Calculated properties

compound	space group	case	functional	remark	result
indium gallium oxide (amorphous, 1 In per 2 Ga)	-	hydroxyl's O at interstitial H (charge +1)	r²SCAN ΔSCF	a learned potential made the glass; without the cell's charged background, about 0.2 eV higher per unit of positive charge; some sites aren't minima in HSE06; some sites include a lasting rearrangement of the glass	chemical shift of the O 1s binding energy with respect to its average in the defect-free film, averaged over the 4 O atoms bound to 1 In and 2 Ga 1.37 eV
a shorted capacitor of wurtzite Al0.67Sc0.33N (0001) between Ti-ended TiN(111) electrodes	-	8 cation planes thick, ordered alloy with zigzag chains of the rarer cation, rock-salt TiN strained to fit the film, abrupt single-domain model, polarized from bottom to top, with one added N atom in the bottom electrode, one per 55 Å², neutral cell, planes counted from the interface that the polarization points away from	r²SCAN+rVV10	not checked against measurements; the electrode is strained by up to 5.6%; an electrode reconstructed; the added atom left the layer that it was put in	mean Bader charge per cation in cation plane 1 2.15 e; mean Bader charge per cation in cation plane 2 2.23 e; mean Bader charge per cation in cation plane 3 2.23 e; mean Bader charge per cation in cation plane 4 2.23 e; mean Bader charge per cation in cation plane 5 2.23 e; mean Bader charge per cation in cation plane 6 2.23 e
OH-terminated α-cristobalite SiO2(101) with 4.9 single Si-OH groups per nm²	-	band of the Si-O stretch of OH bonded to Si (2 modes per cell) at the reacting site before the step Hf-O-H* + GaMe3 → Hf-O-GaMe2* + CH4 (earlier: HfCl4 binds at O-H and loses Cl as HCl, then H2O replaces the grafted group's Cl with OH, releasing HCl (three times)), lateral cell size 1.6 nm²	GGA-PBEsol	-	average bond length for the stretching mode 1.623 Å
reaction 2 Ni(iPr-amd)2(g) + 6 Al(CH3)2Cl(g) → Ni2Al3(s) + 3 Al(CH3)Cl2(g) + 2 HiPr-amd(g) + 2 CH3CHCH2(g) + 2 CH3CCH(g) + 2 CH3CN(g) + 7/2 C2H2(g) + 2 HCN(g) + 12 H2(g)	-	HiPr-amd: N,N'-diisopropylacetamidine, iPr-amd: N,N'-diisopropylacetamidinate	r²SCAN+rVV10//rev-vdW-DF2	this method missed its lab check, putting depositions too far uphill	ΔE_el for the reaction 21.36 eV; ΔG at 200 °C with each gas at 1 bar 5.06 eV; ΔG at 300 °C with each gas at 1 bar 2.30 eV; ΔG at 400 °C with each gas at 1 bar -0.48 eV
first intermediate in the aqueous oxidation of the Ge-Si bond of Ge(OH)2-Si on an edge of a ten-atom cage cut from silicon and capped with H, as on a (100) face, with Si elsewhere (a cluster model of SiGe) by H2O2	-	3 further explicit waters, etchant at 1 mol/L, multistep oxidation; at this point: with the bond whole	ωB97M-V/SMD//B3LYP-D4	-	bond order (Wiberg) of the Ge–Si linkage to the departing fragment 0.47; net atomic charge of the germanium centre from intrinsic atomic orbitals 0.57 e; leaving-silicon IAO charge 0.50 e
dissociation of adsorbed HCOOH into CHOH* and O* on Rh(111) bearing 1.3 hexafluoroacetylacetonate per nm²	-	1.57 nm² cell, hfac: hexafluoroacetylacetonate	rev-vdW-DF2	this method missed its lab check on clean surfaces' barriers; the barrier may be too high, as the path starts above the reactants' lowest state; the clean surface's value is doubtful; the clean surface's cell may differ in width	change in apparent activation energy relative to the clean surface, both measured from the gas phase -0.14 eV
indium gallium oxide (amorphous, 1 In per 5 Ga)	-	O atom (neighbours Ga at 1.82 Å (which has 4 O), Ga at 1.89 Å (5 O), In at 2.14 Å (6 O)), pristine structure from quench run 6, 1 eV line broadening, absolute energy scale set by the measured peak of ZnO	r²SCAN with half a core hole	such values missed their lab check; a learned potential made the glass	leading-edge position of the O K-edge XAS at σ_abs = 0.25 Mb 532.57 eV; O K-edge absorption centroid position in the 528–548 eV window 539.28 eV; energy position of peak 1 of 3 in the O K-edge X-ray absorption near-edge structure 534.4 eV; position of the 2nd of 3 oxygen K-edge absorption peaks 536.4 eV; oxygen K-edge NEXAFS peak position (3rd peak out of 3) 538.9 eV
the aqueous reaction HOCl + SiH(SiH3)2(OSiH3) → HCl + SiH(SiH3)(OSiH3)2	-	undissociated molecules at 1 mol/L in pure water, no explicit solvent	DLPNO-CCSD(T)/CBS//B3LYP-D4 plus ωB97M-V/SMD solvation	checked against only a few measurements	Gibbs free energy of reaction at 25 °C -446.6 kJ mol⁻¹
zinc-doped Hf0.5Zr0.5O2 in the polar Pca2_1 phase, Zn on 3.12% of cation sites with compensating V_O on 1.56% of O sites	-	polar-phase (001) in-plane lattice, ε_∥ = -2%, this phase in its lowest-energy epitaxial orientation, single quasirandom Zr16Hf15ZnO63 supercell	r²SCAN+rVV10	not checked against measurements	computed band gap E_g (counting any defect levels) 3.98 eV
gaseous Zr(OMe)4(NCMe)	-	name: (acetonitrile)tetramethoxozirconium	PBE0-D3(BJ)//ωB97X-D3(BJ)	not checked against measurements	VIE 8.39 eV; ionization energy (adiabatic) 7.68 eV; VDE of the anion after isomerisation 2.59 eV
silicon carbide (SiC)	F-43m, no. 216	N_i at the C-terminated core of the 90° Shockley partial, Burgers vector 1/6⟨112⟩, line along ⟨110⟩, glide plane (111), core structure: glide set, with the double-period reconstruction, one defect per 12.3 Å of line	r²SCAN	this method missed its lab check in Si	E_b to the dislocation (E_b > 0 attractive), E_F − E_VBM = 0.52 eV 4.55 eV; E_b to the dislocation (E_b > 0 attractive), E_F − E_VBM = 1.72 eV 4.42 eV
[Ru(C2H3N3)2(H2O)4]²⁺ in aqueous solution	-	octahedral, singlet, ligand bound by 2 ring N, protonated at ring N ×2; ligand, in any protonation state: 1,2,4-triazole	ωB97M-V/SMD//B3LYP-D4 with 12 explicit outer waters	-	total IAO charge of the explicit outer hydration shell 0.43 e
bare θ-TaN(0001), ending in Ta	-	ordered monolayer of the phosphonic acid C10H6F17O3P (R-PO(OH)2 → RPO3H* + ½ H2, R = 1H,1H,2H,2H-perfluorodecyl), 3.36 molecules per nm², 1 per cell	r²SCAN+rVV10 on rev-vdW-DF2 geometries	not checked against measurements; the uncoated surface has a lower, rebuilt form; a packing that reacted further is lower, so the layer may not last	energy change per molecule on reaction of the gas with the uncoated surface (negative if energy is released) -3.80 eV
the reaction CHCCHC* → CCHCC* + H* on Ir(100)	-	-	harmonic transition-state theory on RPBE//rev-vdW-DF2	-	log10 of the forward rate coefficient in s⁻¹ at 200 °C 2.6; log10 of the forward rate coefficient in s⁻¹ at 300 °C 4.5; log10 of the forward rate coefficient in s⁻¹ at 400 °C 5.8; log10 of the reverse rate coefficient in s⁻¹ per surface site at 300 °C, for unit coverages of the reacting species 7.0
fluorinated monoclinic HfO2(-111) surface (18.3 F/nm²)	-	surface Hf atom (bonded to 3 O and 4 F, and to F of the adsorbate; 2.1 Å below the adsorbate-free surface's top heavy atom) beside intact adsorbed ClF3, adsorbate coverage of 0.76 per nm²	r²SCAN ΔSCF on r²SCAN+rVV10 geometries	its lab check passed, but had no case like this; the surface is metastable, as it has a lower form; partly dissociated, with a bond stretched by over 18%; a bond of the surface opens; less sure for a transition metal in a compound	Hf 4f7/2 binding energy shift relative to the substrate peak 1.01 eV; initial-state component of the Hf 4f7/2 binding energy shift with respect to the substrate line 0.73 eV; final-state relaxation term in BE(Hf 4f7/2) − BE(substrate Hf 4f7/2) 0.28 eV
unpassivated diamond (100) 2×1 with symmetric dimers	-	C atom (bonded to 2 O and C, and to C of the surface) of intact adsorbed acetic acid, adsorbate coverage of 0.99 per nm²	PBEsol ΔSCF on r²SCAN+rVV10 geometries	not checked against measurements; a lower magnetic state wasn't used; at best metastable, as a reacted form is lower	ΔE_B(C 1s) relative to C coordinated by 2 O and one C in AcOH gas -2.14 eV
N-covered Mo(211) at a coverage of 12.4 N atoms/nm², starting from the clean surface	-	reaction NH3(g) → N(surface) + 3/2 H2(g), lateral cell area of 0.97 nm²	r²SCAN+rVV10	this method missed its lab check; a rebuilt layer, which a real surface needn't reach; r2SCAN+rVV10's magnetism here may be an artefact	average reaction energy from zero to this coverage -0.60 eV
vacuum-separated ZrO2 (-111) slab containing 6 cation layers and constructed from the monoclinic structure (space group P21/c)	-	2 substitutional Sm (Zr site, second cation layer) and 1 V_O per 44 Å² supercell, clean slab	r²SCAN+rVV10	not checked against measurements; includes a move of the O vacancy to the surface	E_sol(Sm), bixbyite Sm2O3 consumed, monoclinic ZrO2 released 0.185 eV per Sm; ΔE_vac(doped) − ΔE_vac(undoped) with ΔE_vac taken as dopant-side face minus far face -0.26 eV
indium gallium zinc oxide (ZnInGaO4)	R3m, no. 160	calcium substitutional on zinc (Ca_{Zn}), ordered structure, neutral charge state	PBEsol (partly with r²SCAN force constants) + T-matrix	not checked against measurements; the real, disordered material conducts heat much less well	ν_res, lowest resonant scattering frequency of phonons, sharp or broad, from phase shifts 4.3 THz
a shorted capacitor of polar (Pca21) ZrO2 (001) between Ti-ended TiN(111) electrodes	-	8 cation planes thick, rock-salt TiN strained to fit the film, abrupt single-domain model, polarization counted from cubic fluorite, with 1/2 N added for each outermost cation at its top interface, polarized toward the top interface	PBEsol on r²SCAN+rVV10 geometries	the same calculation in HSE06 missed its lab check	Schottky barrier for electrons Φ_Bn (P away from the contact) 0.79 eV; electron Schottky barrier height with polarization pointing toward the interface 0.42 eV; hole SBH at the interface on the tail side of the polarization vector 3.07 eV; hole barrier height for polarization directed toward the interface 3.43 eV
amorphous multicomponent oxide with In, Ga and Zn cations in a mole ratio of 2:3:1	-	O atom (neighbours Ga at 1.86 Å (which has 4 O), Ga at 1.91 Å (4 O), In at 2.11 Å (5 O); 3.36 Å from the defect) at an O vacancy holding one H (charge +1; as H on metal; the missing O was bonded to 1 In and 2 Ga; nearest metals Ga at 1.8 Å, In at 1.9 Å, Ga at 2.8 Å, Ga at 3.3 Å and Ga at 3.4 Å)	LAK on r²SCAN geometries	such values missed their lab check; a learned potential made the glass	nuclear quadrupole coupling constant C_Q of ¹⁷O 4.95 MHz; electric-field-gradient (EFG) asymmetry η 0.22
interstitial S in the Ru(10-11) subsurface	-	most stable subsurface site at depths of 2.15 to 4.3 Å, 1.5 S per nm²	r²SCAN+rVV10 on rescaled rev-vdW-DF2 geometries	the same calculation in rev-vdW-DF2 missed its lab check on pure metals; a host atom moved far off its site	absorption energy E_abs (S from gaseous H2S minus H2, negative values exothermic) 2.59 eV; energy with respect to surface-adsorbed S 5.84 eV
corundum (alumina)	-	zirconium substitutional on aluminum (Zr_{Al}), total spin moment of 0 μB in the +1 charge state and 1 μB in the 0 charge state	r²SCAN	such values missed their lab check	emission linewidth at 0 K for hole capture by the 0 charge state 0.72 eV
HF/HCl-induced Si–N scission in Si(CH3)2(NH2)-NHSiH3 (a cluster mimicking SiCN) in aqueous medium	-	explicit solvation by 3 extra waters, 1 molar etchant in preassociated form, associative channel	PBE0-D3(BJ)/SMD//B3LYP-D4	this method missed its lab check; the change with temperature is unreliable; ωB97M-V's Si-N barriers are far below those from measured etch rates	log10 of the Eyring rate constant per bond (s⁻¹) at 80 °C and 1 M preassociated etchant 6.6
gallium zinc oxide (amorphous, 2 Ga per 1 Zn)	-	metal atom (of those within 4 Å) whose 1s level changes most at interstitial H (charge +1)	r²SCAN ΔSCF	not checked against measurements; a learned potential made the glass; some sites include a lasting rearrangement of the glass	intersite spread in the chemical shift of the Ga 2p photoelectron binding energy (1σ, restricted to the 19 sites where that atom is Ga) 0.32 eV; intersite spread in the chemical shift of the Zn 2p photoelectron binding energy (1σ, restricted to the 13 sites where that atom is Zn) 0.33 eV
amorphous multicomponent oxide with In, Ga and Zn cations in a mole ratio of 1:4:1	-	11 O atoms (those within 4 Å of the defect) at an O vacancy (charge +2; the missing O was bonded to 2 Ga and 1 Zn; nearest metals Ga at 2.1 Å, Ga at 2.4 Å, Ga at 2.8 Å, Ga at 3.0 Å and Zn at 3.2 Å)	r²SCAN	not checked against measurements; a learned potential made the glass; without the cell's charged background, about 0.2 eV higher per unit of positive charge	mean initial-state chemical shift in O 1s binding energy with respect to the same sites in the defect-free host 0.30 eV
beryllium selenide (BeSe)	F-43m, no. 216	pure shear stress on the (111) plane in the [-1-12] direction	r²SCAN	-	initial shear modulus 47 GPa
V_Si near the SiO2/Si(001) interface, model 3	-	4.9 Å deep on the Si side of interface 1, 4 Si bonds at the site	HSE06	one site in one model; a nearby site is lower; a lower state of another sort isn't counted; a broken-symmetry spin state; this method missed its lab check	(0/-1) charge transition level above the VBM of amorphous SiO2 4.08 eV; conduction band minimum of amorphous SiO2 minus the (0/-1) charge transition level 3.40 eV
gaseous ScCl2(NMe2)⁺	-	doublet, cation of: dichloro(dimethylamido)scandium	ωB97X-D3(BJ)	-	ZPE correction 2.257 eV
zircon-type hafnium silicate	-	boron–titanium complex (B_{Si}–Ti_{Hf}), charge 0, spin 1/2, about Cs symmetry, nucleus: Ti with 8 O at 1.98 to 2.28 Å, part of the defect, 2.03 Å from the atom with the most spin	r²SCAN on HSE06 geometries	not checked against measurements; a lower, rearranged state exists	quadrupole coupling constant eQV_zz/h for titanium-47 34.2 MHz
a single Pt adatom on monolayer WS2	-	-	r²SCAN+rVV10	-	minimum adatom–S distance in the ground-state adsorption geometry 2.28 Å; adatom height at the lowest-energy site, relative to the outermost atom of the clean surface 1.22 Å; net atomic charge from Bader analysis at the most stable site 0.05 e; absolute Hirshfeld spin moment of the adatom at its most stable site 0.00 μ_B
oxidation of the Si–H bond in the silicon cluster model Si(SiH3)3–H by aqueous H2O2	-	4 extra explicit H2O, [etchant] = 1 M, multistep oxidation pathway	LC-ωPBE-D3(BJ)/SMD//B3LYP-D4	this method missed its lab check	relative Gibbs energy of the pre-reactive complex (25 °C, separated reactants as zero) 28.6 kJ mol⁻¹; Gibbs free energy difference ΔG at 25 °C of transition state 1 (Si-O formation accompanied by H transfer) with respect to the sum of the isolated reactants 118.5 kJ mol⁻¹; Gibbs free energy of the intermediate (adduct) relative to the separated reactants at 25 °C 112.2 kJ mol⁻¹; ΔG(TS2) vs. separated reactants (H–O forming, Si–H and O–O breaking, 25 °C) 165.7 kJ mol⁻¹; product-complex free energy at 25 °C, referenced to the free reactants -379.0 kJ mol⁻¹